Computed values

At the rev-vdW-DF2 level, SiH2CH3 adsorbed on the silicon-terminated (112) face of tetragonal WSi2 already carrying 14.5 silicon adatoms per square nanometer (cell cross-section 1.24 nm^2) (remark: the search may have missed a lower arrangement of the layer) shows a shortest bond from adsorbate Si to surface Si of 2.36 Å, a C–H bond length in the adsorbate of 1.10 Å, a C–Si bond length in the adsorbate of 1.88 Å and a Si–H bond length in the adsorbate of 1.50 Å.